Relaxed structures from a DFT study of the reaction NH3* → NH2* + H* on Ir(111) precovered with 7.8 CO per nm²

They can include metastable forms and reference structures, such as a clean host or a free molecule. Learned potentials proposed many of the starting structures, and made any amorphous part.

A slab (C8Ir96O8), relaxed in rev-vdW-DF2 with the first 64 atoms held:
112
Lattice="10.9144 0 0 -5.4572 9.4522 0 0 0 27.5" pbc="T T F"
Ir 1.364 0.788 6
Ir 4.093 0.788 6
Ir 6.822 0.788 6
Ir 9.55 0.788 6
Ir 0 3.151 6
Ir 2.729 3.151 6
Ir 5.457 3.151 6
Ir 8.186 3.151 6
Ir -1.364 5.514 6
Ir 1.364 5.514 6
Ir 4.093 5.514 6
Ir 6.822 5.514 6
Ir -2.729 7.877 6
Ir 0 7.877 6
Ir 2.729 7.877 6
Ir 5.457 7.877 6
Ir 0 0 8.228
Ir 2.729 0 8.228
Ir 5.457 0 8.228
Ir 8.186 0 8.228
Ir -1.364 2.363 8.228
Ir 1.364 2.363 8.228
Ir 4.093 2.363 8.228
Ir 6.822 2.363 8.228
Ir -2.729 4.726 8.228
Ir 0 4.726 8.228
Ir 2.729 4.726 8.228
Ir 5.457 4.726 8.228
Ir -4.093 7.089 8.228
Ir -1.364 7.089 8.228
Ir 1.364 7.089 8.228
Ir 4.093 7.089 8.228
Ir 0 1.575 10.456
Ir 2.729 1.575 10.456
Ir 5.457 1.575 10.456
Ir 8.186 1.575 10.456
Ir -1.364 3.938 10.456
Ir 1.364 3.938 10.456
Ir 4.093 3.938 10.456
Ir 6.822 3.938 10.456
Ir -2.729 6.301 10.456
Ir 0 6.301 10.456
Ir 2.729 6.301 10.456
Ir 5.457 6.301 10.456
Ir -4.093 8.665 10.456
Ir -1.364 8.665 10.456
Ir 1.364 8.665 10.456
Ir 4.093 8.665 10.456
Ir 1.364 0.788 12.684
Ir 4.093 0.788 12.684
Ir 6.822 0.788 12.684
Ir 9.55 0.788 12.684
Ir 0 3.151 12.684
Ir 2.729 3.151 12.684
Ir 5.457 3.151 12.684
Ir 8.186 3.151 12.684
Ir -1.364 5.514 12.684
Ir 1.364 5.514 12.684
Ir 4.093 5.514 12.684
Ir 6.822 5.514 12.684
Ir -2.729 7.877 12.684
Ir 0 7.877 12.684
Ir 2.729 7.877 12.684
Ir 5.457 7.877 12.684
Ir 0.006 0.002 14.883
Ir 2.734 0.008 14.887
Ir -1.336 2.376 14.912
Ir 1.353 2.374 14.914
Ir 4.084 2.379 14.888
Ir 6.825 2.371 14.872
Ir -2.711 4.73 14.887
Ir 5.444 4.738 14.912
Ir -4.087 7.08 14.89
Ir -1.351 7.09 14.908
Ir 1.36 7.062 14.912
Ir 4.099 7.062 14.911
Ir -0.013 9.43 14.895
Ir 2.734 9.439 14.881
Ir 0.009 4.717 14.952
Ir 2.735 4.734 14.957
Ir 8.165 1.547 17.041
Ir 2.745 1.565 17.036
Ir 5.5 1.56 17.031
Ir 6.839 3.905 17.036
Ir -2.726 6.308 17.033
Ir -4.078 8.656 17.03
Ir 1.386 8.693 17.047
Ir 4.086 8.676 17.032
Ir 1.384 3.907 17.248
Ir 0.002 1.508 17.294
Ir -1.417 3.917 17.289
Ir 4.151 3.886 17.289
Ir -0.017 6.326 17.26
Ir 2.751 6.344 17.284
Ir 5.519 6.319 17.277
Ir -1.373 8.71 17.299
C -0.023 1.148 19.108
C 4.405 3.673 19.109
C -1.752 3.829 19.107
C 1.413 3.803 19.095
C -0.143 6.407 19.103
C 5.865 6.45 19.092
C 2.838 6.586 19.113
C -1.559 9.003 19.115
O -0.045 0.897 20.236
O 4.58 3.539 20.243
O 1.428 3.742 20.248
O -1.972 3.757 20.239
O 6.108 6.537 20.219
O -1.693 9.217 20.243
O -0.234 6.451 20.254
O 2.906 6.739 20.257
